Calculated properties

compound & space group & case & functional & result \\
\hline
RuRhCoAl & P3m1 & neutral Al-on-Rh antisite defect, simulation box of 36 atoms & PBEsol & density of states N(E) averaged over approximately E$_{F}$ ± 0.4 eV 0.978 states/eV per atom; spin polarization near the Fermi level -12.28 %; largest single-site spin moment (m$_{max}$) 1.691 μ_B \\
BaRuIrGe$_{2}$ & I$\bar{4}$m2 & - & r²SCAN+SOC & density of states N(E) averaged over approximately E$_{F}$ ± 0.4 eV 0.396 states/eV per atom \\
Pd$_{20}$Te$_{7}$ & R$\bar{3}$ & I substituting for Te (12-fold site), 1/14 substitution & r²SCAN+rVV10 & density of states N(E) averaged over approximately E$_{F}$ ± 0.4 eV 0.438 states/eV per atom \\
Ni3P & P1 & Cl substituting for P, 1 in 8 & OFR2 & density of states N(E) averaged over approximately E$_{F}$ ± 0.4 eV 0.729 states/eV per atom \\
ZrTa$_{4}$C$_{3}$ & P6$_{3}$/mmc & - & LDA & density of states N(E) averaged over approximately E$_{F}$ ± 0.4 eV 0.512 states/eV per atom \\
V$_{6}$WGe & Pm$\bar{3}$ & neutral vanadium-on-Ge antisite defect, simulation box of 32 atoms & r²SCAN+SOC & density of states N(E) averaged over approximately E$_{F}$ ± 0.4 eV 0.947 states/eV per atom \\
La5Ru2Sn & Fmmm & neutral O interstitial, 32-atom cell & HSE06 & density of states N(E) averaged over approximately E$_{F}$ ± 0.4 eV 0.663 states/eV per atom \\
thiospinel NiRh$_{2}$S$_{4}$ & - & - & PBEsol & density of states N(E) averaged over approximately E$_{F}$ ± 0.4 eV 0.586 states/eV per atom \\
HfZrCS & P6$_{3}$mc & - & HSE06 & density of states N(E) averaged over approximately E$_{F}$ ± 0.4 eV 0.175 states/eV per atom \\
La3Co3Sb & P63/m & - & LDA & density of states N(E) averaged over approximately E$_{F}$ ± 0.4 eV 1.251 states/eV per atom; spin polarization near the Fermi level -44.20 %; largest single-site spin moment (m$_{max}$) 1.243 μ_B \\
Sc$_{3}$RuGa$_{2}$AlZn$_{2}$ & Amm2 & - & PBEsol & density of states N(E) averaged over approximately E$_{F}$ ± 0.4 eV 0.752 states/eV per atom; Hill-averaged shear modulus G$_{H}$ 41.72 GPa; modulus of elasticity (Hill average) 109.9 GPa; highest zone-center phonon frequency of the computed cell 316.9 1/cm; mixing energy relative to Sc$_{3}$RuGa$_{2}$Al$_{3}$ and Sc$_{3}$RuGa$_{2}$Zn$_{3}$ in the P$\bar{6}$2m structure -0.101 meV/atom; VRH Poisson's ratio 0.317 \\
SnGe7 & Imm2 & Al substituting for Ge (site 7 of 7), 1 in 28 & HSE06 & density of states N(E) averaged over approximately E$_{F}$ ± 0.4 eV 0.105 states/eV per atom \\
Ge$_{5}$Si$_{2}$C & Cmm2 & - & PBEsol & density of states N(E) averaged over approximately E$_{F}$ ± 0.4 eV 0.134 states/eV per atom \\
Eu$_{3}$Cu$_{2}$Zn$_{2}$P$_{4}$ & P$\bar{3}$m1 & Sb substituting for P (4-fold site), 1/12 substitution & BEEF-vdW & density of states N(E) averaged over approximately E$_{F}$ ± 0.4 eV 1.497 states/eV per atom; spin polarization near the Fermi level 97.49 %; net magnetic moment of the simulation cell (spin only) 63 μ_B; largest single-site spin moment (m$_{max}$) 6.592 μ_B \\
CrHfCN & P3m1 & neutral C vacancy (site 2 of 3), 48-atom cell & r²SCAN & density of states N(E) averaged over approximately E$_{F}$ ± 0.4 eV 0.221 states/eV per atom; spin polarization near the Fermi level 20.64 %; net magnetic moment of the simulation cell (spin only) 32.53 μ_B; largest single-site spin moment (m$_{max}$) 2.560 μ_B \\
Pt$_{2}$PdNi$_{3}$ & C2 & - & PBEsol & density of states N(E) averaged over approximately E$_{F}$ ± 0.4 eV 1.469 states/eV per atom; spin polarization near the Fermi level -46.40 %; largest single-site spin moment (m$_{max}$) 0.822 μ_B \\